Calculated properties

| Compound | System | Functional | Remark | Reaction barrier measured from the adsorbed reactant [eV] |
|---|---|---|---|---|
| reaction Rh(acac)(cod)* → Rh(cod)* + acac* on Rh(211) precovered with 5.6 CH3 per nm² | 1.78 nm² cell, acac: acetylacetonate, cod: 1,5-cyclooctadiene | RPBE//rev-vdW-DF2 | the barrier may be too high, as the path starts above the reactants' lowest state; DFT didn't follow the whole path; the reactant is unbound in this method, so this means little; the top lies below the separated reactants or products | -0.47 |